First-principles data

LDA run on L12 Cu3Ag(111) surface, film thickness 4.3 Å (remark: doubtful) finished: WF = 5.0 eV
BEEF-vdW run on Bi2In2CuAg(110) surface (space group F222), film thickness 9.7 Å finished: WF = 4.3 eV
HLE17 run on Zr4S7Se, I replacing S (site 3 of 3) in a sheet, 1/21 substitution (remark: doubtful) finished: WF = 6.3 eV
optB88-vdW run on ReK3H6(110) surface (space group Fm-3m), film thickness 9.0 Å finished: WF = 1.7 eV
HSE06 run on Ga2InZnBa(010) surface (space group Imm2), film thickness 11.3 Å finished: WF = 3.5 eV
r2SCAN run on Ag2MgCa3(101) surface (space group P4/mmm), film thickness 10.4 Å finished: WF = 3.2 eV
PBEsol run on Hg2U(11-20) surface (space group P6/mmm), film thickness 12.7 Å finished: WF = 4.1 eV
r2SCAN run on Pt2Fe(001) surface (space group I4/mmm), film thickness 22.6 Å finished: WF = 5.1 eV
PBEsol run on Pt3Hf2(001) surface (space group I4/mmm), film thickness 7.3 Å (remark: doubtful) finished: WF = 5.2 eV
HSE06 run on Fe5WSi4 (space group P4/mmm), (110) surface, 7.7 Å film finished: WF = 4.7 eV
HSE06 run on TiNb3C2N2 (space group I4/mmm), (100) surface, 4.4 Å film (remark: doubtful) finished: WF = 2.9 eV
r2SCAN run on Zr6B2CS3(100) surface (space group C2/m), film thickness 22.5 Å finished: WF = 3.6 eV
HSE12 run on VZrS2Se2 (space group P2/m), 2D slab, number of layers: 1 (remark: doubtful: this k-mesh is coarse for a metal) finished: WF = 6.6 eV
BLYP run on Au3Zr2Mg, (101) surface slab, ~12 Å thick ({301} of the parent tetragonal lattice), outermost Au replaced by Hg finished: WF = 3.5 eV
LDA run on CuY2As2, (11-20) surface slab, thickness t ≈ 8 Å (ordered-cell indices) finished: WF = 3.6 eV
PBEsol run on Al3Cu4Ir3(100) surface (space group P2/m), film thickness 11.3 Å finished: WF = 4.7 eV